La on Al's site next to interstitial Cu in alpha-Al2O3 (R-3c) (charge +3, spin 1, about C1 symmetry) was studied in DD-PBE0 on HSE06 geometries, where its net spin on all the Al atoms equals -0.01 electrons, its net spin on all the Cu atoms equals 1.04 electrons, its net spin on all the La atoms equals 0.00 electrons and its net spin on all the O atoms equals 0.97 electrons. A Ga–vacancy defect pair (Ga<sub>Al</sub>–Va<sub>N</sub>) in aluminium nitride (AlN) (spin-1/2 center with charge -2, near-Cs symmetry) was studied in r2SCAN on HSE06 geometries, where its net spin on all the Al atoms equals 0.66 electrons, its net spin on all the Ga atoms equals 0.05 electrons and its net spin on all the N atoms equals 0.29 electrons.